Simulation summary

## sulfur ingress at the (111) face of rhodium, 1.8 × 10¹⁴ S atoms/cm², migration from the most favorable site no deeper than 2.15 Å to the most favorable one 2.15–4.3 Å deep
rev-vdW-DF2 + harmonic transition-state theory results
remark: not checked against measurements; a host atom moved far off its site; rough, as the saddle is mainly a motion of other atoms; the saddle leads to a state with a displaced host atom
log10 of the rate constant in s⁻¹ (200 °C): -17.4
log10 of the rate constant in s⁻¹ (300 °C): -12.1
log10 of the rate constant in s⁻¹ (400 °C): -8.4

## the gas-phase reaction Zr(CH3O)(MeCp)2(CH3) → Zr(cyclo[C(CH2)CHCHCHCH])(MeCp)(CH3) + CH3OH
transition-state theory on ωB97M-V//PBE0-D3(BJ) with Lindemann falloff results
remark: this method missed its lab check on main-group rates; the saddle lies below the separated products
log10 of the rate constant in s⁻¹ (300 °C, in 100 Pa of N2): -5.4

## amorphous AlN network, reaction Al-N + H2 → Al-H + H-N of one molecule with one Al-N bond, at one 1.79 Å bond selected for low product energy, attacked Al coordinated by 4 N, leaving N by 3 Al, Al–N–Al angles of 107° and 136° to the breaking bond
transition-state theory on r2SCAN+rVV10 results
remark: not checked against measurements; a learned potential made the glass; may be several orders of magnitude too high; the search is unsure in glasses with a metal; the attacked bond doesn't fully break; no tunnelling or back reaction
log10 of the rate constant in s⁻¹ (once the molecule is beside the bond, 25 °C): 4.8
log10 of the rate per bond in s⁻¹ (in equilibrium with the gas at 1 bar, 25 °C): -24.6

## B-doped silica glass with B/Si = 4/15 (simulated as Si30B8O72), reaction B-O + NH3 → B-NH2 + H-O of one molecule with one B-O bond, for cleavage of an individual 1.36 Å B–O bond chosen for a low-lying transition state, target B bearing 3 O, departing O shared by 1 B and 1 Si, bridging angle 141°
transition-state theory on r2SCAN+rVV10 results
remark: not checked against measurements; the glass is a bond-switching model; may be several orders of magnitude too high; no tunnelling or back reaction
log10 of the rate constant in s⁻¹ (once the molecule is beside the bond, 25 °C): -8.0
log10 of the rate per bond in s⁻¹ (in equilibrium with the gas at 1 bar, 25 °C): -8.0

## diffusion of O toward the bulk at the Al/Sc-terminated Al3Sc(111) surface, 9 O adatoms per cell (10.3 per nm²), the least tightly bound one going from its lowest-energy adsorbed state to its lowest-energy absorbed state up to 2.15 Å deep, the rest staying on the surface
RPBE + harmonic transition-state theory on rescaled rev-vdW-DF2 geometries and vibrations results
remark: not checked against measurements; the layer reconstructs the surface, and other reconstructions may be lower
log10 of the rate constant in s⁻¹ (200 °C): -2.4
log10 of the rate constant in s⁻¹ (300 °C): 0.3
log10 of the rate constant in s⁻¹ (400 °C): 2.2

## outward diffusion of H at the Si-terminated NiSi2(111) surface, 2.0 H atoms/nm², from its most stable site up to 2.58 Å deep to that on the surface, no tunneling
RPBE + harmonic transition-state theory on rescaled rev-vdW-DF2 geometries and vibrations results
remark: not checked against measurements
log10 of the rate constant in s⁻¹ (200 °C): 10.7
log10 of the rate constant in s⁻¹ (300 °C): 11.1
log10 of the rate constant in s⁻¹ (400 °C): 11.5

## organosilicate glass (SiCOH) with 25% of its bridges as Si-CH2-Si (Si32C16O48H32 model), reaction Si-O + H2O → Si-OH + H-O of one molecule with one Si-O bond, site selected as typical, Si–O distance 1.63 Å, first shell of 4 O for the attacked Si and 2 Si for the leaving O, Si–O–Si = 144°
transition-state theory on r2SCAN+rVV10 results
remark: not checked against measurements; the glass is a bond-switching model; may be several orders of magnitude too high; rough, as the saddle's unstable mode wasn't resolved; no tunnelling or back reaction
log10 of the rate constant in s⁻¹ (once the molecule is beside the bond, 25 °C): -20.9
log10 of the rate per bond in s⁻¹ (in equilibrium with the gas at 1 bar, 25 °C): -21.2

## nitrogen outdiffusion at the copper (100) surface, N_sub → N_ads at 1.7 atoms nm⁻², minimum-energy sites, subsurface site taken within the first 2.15 Å
r2SCAN+rVV10 + harmonic transition-state theory on rescaled rev-vdW-DF2 geometries and vibrations results
log10 of the rate constant in s⁻¹ (200 °C): 12.2
log10 of the rate constant in s⁻¹ (300 °C): 12.4
log10 of the rate constant in s⁻¹ (400 °C): 12.5